Calculated properties

Calculations on inward diffusion of O at the stepped Ir(211) surface (the most weakly bound atom of an adsorbed layer of 15.1 O atoms/nm² (11 per cell), with the others left on the surface, from its most stable site on the surface to that up to 2.15 Å deep) with rev-vdW-DF2 + harmonic transition-state theory (remark: not checked against measurements) yield a log10 of the rate constant in s⁻¹ (200 °C) of -12.3, a log10 of the rate constant in s⁻¹ (300 °C) of -7.9 and a log10 of the rate constant in s⁻¹ (400 °C) of -4.8. Calculations on an O atom (bonded to 1 In and 3 Zn; 3.18 Å from the defect) (the lower in shift of 2 such) at an O vacancy holding one H (charge -1; as H on metal; the missing O was bonded to 3 In and 2 Zn; nearest metals In at 1.8 Å, Zn at 2.1 Å, In at 2.3 Å, In at 2.8 Å and Zn at 2.9 Å) in amorphous In-Zn oxide (In:Zn = 1:2) with DFT-r2SCAN (remark: not checked against measurements; a learned potential made the glass; it may ionize in a larger cell; metals trap two of the electrons, and in HSE06 such forms are almost never as stable as charge +1; without the cell's charged background, about 0.2 eV higher per unit of positive charge; with the core hole its sign may differ) yield an initial-state O 1s binding-energy shift (relative to its element's mean in the defect-free film) of 0.19 eV and an initial-state O 1s binding-energy shift (relative to the same atom without the defect) of 0.12 eV. Calculations on interstitial Pd in Ga3AlP4 [P-43m] (an ordered alloy) with r2SCAN with HSE06 band edges (remark: a lower state may be missing; a further charge may be stable; a charge may not be stable) yield a highest stable charge of 1 e and a lowest stable charge of 0.00 e. With ωB97M-V//ωB97X-D3(BJ), we obtain for an intermediate of the gas-phase ligand exchange Hf(CH3)Cl3 + Al(CH3)3 → Hf(CH3)2Cl2 + Al(CH3)2Cl (singlet, with both the old and the new bonds) (remark: not checked against measurements) an enthalpy at 298 K relative to the separated reactants of -61.9 kJ/mol. With r2SCAN on HSE06 geometries, we obtain for the H_i–Hf_Al pair in alpha-aluminum(III) oxide (charge +1, spin 1/2, about C1 symmetry, nucleus: O with 4 Al at 1.88 to 2.00 Å and 1 H at 2.03 Å, 2.03 Å from the atom with the most spin, mean of 2 alike) (remark: this charge is never the stable one; in a test radical the isotropic part was over 25% off the all-electron value) an isotropic ¹⁷O hyperfine coupling a of -25.7 MHz and an axial ¹⁷O hyperfine coupling b (A∥ = a + 2b) of -9.16 MHz. Calculations on TiCpCl3 adsorbed on Si-terminated C54-TiSi2(111) precovered with 13.9 H per nm² (1.36 nm² cell) with rev-vdW-DF2 (remark: the surface itself rearranges; may include a further rebuilding of the surface) yield a net Bader charge on the adsorbate of -0.05 e, a work function change on adsorption of -0.30 eV and a highest harmonic wavenumber of the adsorbate of 3165 cm-1. Calculations on the P_C–Be_Si pair in 4H-carborundum (4H polytype, charge -1, on the Si site with 4 C at 1.89 to 1.90 Å and the C site with 4 Si at 1.89 Å, atom: Si with 3 C at 1.86 to 1.87 Å and 1 P at 2.14 Å, 2.1 Å from the defect) with PBEsol ΔSCF on r2SCAN geometries (remark: such values missed their lab check; the frozen core may make Si's shifts 10 to 20% too large) yield a core-level Si 2p binding-energy shift (relative to the same site in the perfect crystal) of -0.52 eV and a core-level Si 2p binding-energy shift (relative to the mean over Si's sites in the perfect crystal) of -0.50 eV. With ωB97M-V/SMD//B3LYP-D4 with no outer waters and a literature proton hydration energy, we obtain for the acid dissociation [Sn(C6H6O7)(OH)2(H2O)2] ⇌ [Sn(C6H5O7)(OH)2(H2O)]⁻ + H2O + H⁺ in aqueous solution (ligand, in any protonation state: citrate) (remark: this method missed its lab check; the method's mean absolute error on like measurements is 4.1 log units) a pKa at 25 °C of -4.9 and a standard Gibbs energy of reaction at 25 °C of -27.7 kJ/mol. Calculations on an F atom (bonded to Ta, and to Hf of the surface; F-Ta 2.11 Å, F-surface Hf 2.18 Å) of intact adsorbed TaF5 on amorphous HfO2 with a surface OH density of 6.7 nm⁻² (adsorbed at an areal density of 0.84/nm²) with r2SCAN on r2SCAN+rVV10 geometries (remark: one small patch, and a learned potential made the glass) yield a Bader charge of F (ground state) of -0.74 e, a Bader charge of F (with the core hole, counting its charge) of -0.01 e and an adsorbate's gain of Bader electrons with the core hole (which overstates the charge transfer) of 0.22. Calculations on the H_i–O_As pair in ZB gallium monoarsenide (charge +2, Cs symmetry, local vibrational mode: the 3rd highest of 5, a bend or wag of H across its bond to O) with DFT-r2SCAN yield a harmonic wavenumber of 532 cm-1, a harmonic wavenumber (64-site cell, one k-point) of 535 cm-1, a harmonic wavenumber (D in place of the defect's H) of 412 cm-1 and a harmonic wavenumber (¹⁸O in place of ¹⁶O at the defect's O) of 527 cm-1. Calculations on Fe_Zn in MgZn3Se4 [P-43m] (alloy with an ordered atomic arrangement) with DD-RSH-CAM yield a distance from the Fe atom to its nearest neighbour, Se (charge +1) of 2.44 Å, a displacement of the Fe atom from the lattice site (charge +1) of 0.00 Å, a distance from the Fe atom to its nearest neighbour, Se (charge 0) of 2.52 Å and a displacement of the Fe atom from the lattice site (charge 0) of 0.00 Å. Calculations on the H_i–C_O pair in hafnium zirconate [Pc] (at an O site coordinated by 1 Hf and 2 Zr (mean distance 2.11 Å), magnetic moment 0 μB in charge state +1 and 1 μB in charge state 0) with DFT-r2SCAN (remark: a lower electronic state was found; one charge is never the lowest (negative U); one vibration describes it poorly; such values missed their lab check) yield a Huang Rhys factor (charge +1, from the geometry of charge 0) of 35, an effective phonon energy (charge +1, along the +1/0 configuration coordinate) of 60 meV and an effective phonon energy (charge 0, along the +1/0 configuration coordinate) of 36 meV. With PBE0-D3(BJ)//ωB97X-D3(BJ), we obtain for the reaction TeCl(NiPr2)(g) + e⁻ → TeCl⁺(g) + NiPr2(g) + 2e⁻ (remark: not checked against measurements) a thermochemical threshold energy at 0 K of 10.78 eV. With r2SCAN+rVV10//rev-vdW-DF2, we obtain for MoBr4 adsorbed on Si-terminated tetragonal MoSi2(112) precovered with 4.0 N(CH3)2 per nm² (1.24 nm² cell) (remark: the same calculation in rev-vdW-DF2 missed its lab check on clean surfaces; an adsorbed state may be short-lived) an adsorption energy (negative if bound) of -0.64 eV. With LAK on r2SCAN geometries, we obtain for cubic SrTiO3 (Pm-3m) with Ce on 6.25% of the Sr sites (1.0×10²¹ cm⁻³) (periodic array of neutral dopants, at the undoped r2SCAN lattice, no spin-orbit coupling) (remark: not checked against measurements; forms that distort the whole host were lower) a Fermi level above the conduction band edge (undoped host with as many electrons in rigid bands) of 0.147 eV and a density of states at the Fermi level (undoped host with as many electrons in rigid bands) of 1.3e+22 per eV per cm³. Calculations on an added As atom (bonded to 1 O at 1.80 Å and 2 N at 1.81 to 2.04 Å; 0.4 Å into the amorphous Si3N4 from the interface) at a Si dangling bond (backed by two N and one O) with As in place of the Si (charge 0; 0.4 Å into the amorphous Si3N4 from the interface) in a stack of Si3N4 with an overlayer of SiO2 with r2SCAN ΔSCF on HSE06 geometries (remark: atoms' shifts narrowly missed their lab check; one small model of the interface) yield a difference of the As 3d binding energy from that of gaseous AsH3 (the solid's counted from the valence band maximum of amorphous Si3N4, and the gas's from the vacuum level) of -6.02 eV.